{"compound": "Al", "space_group": "Fm-3m", "system": "Au on Al's site at the intrinsic stacking fault on (111)", "method": "r2SCAN (VASP)", "remark": "this method missed its lab check", "Δγ per 1% of sites (dilute random solution estimate) [mJ/m²]": 3.0}
{"compound": "Rh", "space_group": "Fm-3m, No. 225", "system": "Ag_Rh at the (111) intrinsic stacking fault", "method": "r²SCAN", "remark": "this method missed its lab check", "Δγ per 1% of sites (dilute random solution estimate) [mJ/m²]": -6.0}
{"compound": "Ge", "space_group": "Fd-3m, No. 227", "system": "Si_Ge at the (111) intrinsic stacking fault, net charge 0 e", "method": "r2SCAN (VASP)", "remark": "not checked against measurements; no larger than its uncertainty", "Δγ per 1% of sites (dilute random solution estimate) [mJ/m²]": -0.2}
{"compound": "InSb", "space_group": "F-43m, No. 216", "system": "Bi_Sb at the (111) intrinsic stacking fault, net charge 0 e", "method": "r2SCAN (VASP)", "remark": "not checked against measurements; no larger than its uncertainty", "change in the fault energy per 1% of sites (of the Sb sites, estimated for a dilute random solution) [mJ/m²]": 0.0}
{"compound": "Al3Sc", "space_group": "Pm-3m, No. 221", "system": "substitutional Ge solute on the Al site at a coherent (111) twin boundary, twin and matrix are mirror images", "method": "r2SCAN (VASP)", "remark": "not checked against measurements; no larger than its uncertainty", "change in the fault energy per 1% of sites (of the Al sites, estimated for a dilute random solution) [mJ/m²]": -0.4}
{"compound": "Ti", "space_group": "P6_3/mmc, No. 194", "system": "Sb substituting for Ti at the I2 intrinsic stacking fault on (0001)", "method": "r²SCAN", "remark": "this method missed its lab check; the reference site may not be converged", "Δγ per 1% of sites (dilute random solution estimate) [mJ/m²]": -35.3}
{"compound": "Ir", "space_group": "Fm-3m, No. 225", "system": "Ge_Ir at the (111) intrinsic stacking fault", "method": "r²SCAN", "remark": "this method missed its lab check", "Δγ per 1% of sites (dilute random solution estimate) [mJ/m²]": -16.8}
{"compound": "Ag", "space_group": "Fm-3m", "system": "Hf on Ag's site at the intrinsic stacking fault on (111)", "method": "r2SCAN (VASP)", "remark": "this method missed its lab check", "Δγ per 1% of sites (dilute random solution estimate) [mJ/m²]": 2.1}
{"compound": "Cu", "space_group": "Fm-3m, No. 225", "system": "W_Cu at the (111) intrinsic stacking fault", "method": "r²SCAN", "remark": "this method missed its lab check", "Δγ per 1% of sites (dilute random solution estimate) [mJ/m²]": 2.6}
{"compound": "Pt", "space_group": "Fm-3m, No. 225", "system": "W_Pt at the (111) intrinsic stacking fault", "method": "r²SCAN", "remark": "this method missed its lab check", "Δγ per 1% of sites (dilute random solution estimate) [mJ/m²]": -6.0}
{"compound": "AlSb", "space_group": "F-43m, No. 216", "system": "Tl_Al at the (111) intrinsic stacking fault, net charge 0 e", "method": "r2SCAN (VASP)", "remark": "not checked against measurements; no larger than its uncertainty", "change in the fault energy per 1% of sites (of the Al sites, estimated for a dilute random solution) [mJ/m²]": 0.0}
{"compound": "Au", "space_group": "Fm-3m, No. 225", "system": "substitutional As solute on the Au site at a coherent (111) twin boundary", "method": "r2SCAN (VASP)", "remark": "this method missed its lab check", "Δγ per 1% of sites (dilute random solution estimate) [mJ/m²]": -1.6}
{"compound": "GaP", "space_group": "F-43m, No. 216", "system": "substitutional Bi solute on the P site at a coherent (111) twin boundary, twinned by rotation, not reflection, net charge 0", "method": "r2SCAN (VASP)", "remark": "not checked against measurements; no larger than its uncertainty", "change in the fault energy per 1% of sites (of the P sites, estimated for a dilute random solution) [mJ/m²]": -0.1}